Computed values

DFT-r2SCAN gives V5CrAl2 [I4/mmm] a bulk modulus of 155 GPa.
DFT-r2SCAN predicts that PuRh₃B₂ [P6/mmm, No. 191] has a states at the Fermi level per eV per atom of its element (Pu 6d) of 0.16, a states at the Fermi level per eV per atom of its element (Pu 5f) of 0.85, a states at the Fermi level per eV per atom of its element (Rh 4d) of 0.40 and a states at the Fermi level per eV per atom of its element (B 2p) of 0.11.
DFT-r2SCAN predicts that Tm₃Mg₂Al₂ [Cmmm, No. 65] has an electrons per atom (filled shells, Tm 5d) of 2.4, a band centre from the Fermi level (filled shells, Tm 5d) of -1.41 eV, an electrons per atom (filled shells, Al 3p) of 2.4 and a band centre from the Fermi level (filled shells, Al 3p) of -2.50 eV.
r2SCAN+U predicts that HoCrO₃ [Pnma, No. 62] has an electron density of states mass of 3.9 m_e, an effective density of conduction states at 300 K of 1.9e+20 per cm³, a distance to the next conduction band of its spin of 0.00 eV, a hole mass of 3.8 m_e, a hole density of states mass of 8.0 m_e and an effective density of valence states at 300 K of 5.7e+20 per cm³.
r2SCAN+rVV10 predicts that Y₆MnAs₂ [P6̄2m, No. 189] (remark: metallic, and in good metals electrons carry most of the heat) has a bulk over shear modulus of 1.56, a longitudinal sound speed of 4.69 km/s, a transverse sound speed of 2.76 km/s, a mean sound speed of 3.06 km/s, a Debye temperature of 309 K and a minimum lattice thermal conductivity of 0.66 W/(m K).
DFT-r2SCAN gives ZrTa4Mn5 [P4/mmm] an electrons per atom (filled shells, Zr 4d) of 3.2, a band centre from the Fermi level (filled shells, Zr 4d) of -1.99 eV, an electrons per atom (filled shells, Ta 5d) of 4.0, a band centre from the Fermi level (filled shells, Ta 5d) of -2.56 eV, an electrons per atom (filled shells, Mn 3d) of 6.0 and a band centre from the Fermi level (filled shells, Mn 3d) of -1.53 eV.
r2SCAN+U+rVV10 gives RbPbTiCl₆ [P1, No. 1] a magnetisation of 0.049 T.
r2SCAN shifted to the HSE06 gap gives RbAu(SO4)2 [C2/m] a refractive index at long wavelengths of 1.82, an electronic permittivity of 3.32, a refractive index at 589 nm of 1.90, a birefringence at long wavelengths of 0.309, a birefringence at 589 nm of 0.395 and a Abbe number of 12.
r2SCAN+rVV10 gives K₃SrMg₂Cl₉ [P3̄m1, No. 164] a hole mass (in the ab plane) of 2.0 m_e and a hole mass (along c) of 3.2 m_e.
DFT-r2SCAN predicts that Sc4MgRuGa2 [R-3m] has an elastic constant (C11) of 163 GPa, an elastic constant (C12) of 66.4 GPa, an elastic constant (C13) of 31.6 GPa, an elastic constant (C33) of 197 GPa, an elastic constant (C44) of 32.6 GPa and an elastic constant (C14) of -14.6 GPa.
r2SCAN+U gives Mn₂CrF₆ [P4₂/mnm, No. 136] a gap slope with pressure of -3.6 meV/GPa, a calculated gap slope with log volume of 0.35 eV, a calculated least direct gap slope with log volume of 0.32 eV, a log moment slope with log volume of 0.06 and a hydrostatic bulk modulus of 96.5 GPa.
DFT-r2SCAN predicts that Tl3B3Se10 [P-1] has a mean Bader charge (Tl) of 0.61 e, a mean Bader charge (B) of 0.85 e and a mean Bader charge (Se) of -0.44 e.